Calculated properties

crystal & symmetry & functional & volume [Å³/atom] \\
\hline
RuAg$_2$S$_2$F$_4$ & C2/m & LDA & 13.7 \\